Calculated properties

Ag₆PtPd₅ (space group Immm) | r2SCAN meta-GGA | plasma frequency ωp 5.88 eV | √⟨v_F²⟩ 7.79 ×10⁵ m/s | interconnect figure of merit ρλ 12.1 ×10⁻¹⁶ Ω m² | smallest intraband plasma frequency 5.47 eV | maximum Drude plasma frequency 6.21 eV | electrical resistivity times electron mean free path (ρ·λ) for transport along the best axis 10.2 ×10⁻¹⁶ Ω m²
TaNi4Al3 (space group R-3m) | r2SCAN meta-GGA | reflectivity (450 nm) 47 % | reflectivity (550 nm) 47 % | reflectivity (633 nm) 49 % | reflectivity (650 nm) 52 %
AgBa₂SbO₆ (space group I4/m) | r2SCAN meta-GGA | mn* parallel to the (001) plane 2.7 m₀ | electron mass parallel to the c-axis 3.1 m₀
WCdSr₂O₆ (space group P2₁/c) | r2SCAN meta-GGA | splitting of the top two valence bands 0.00 eV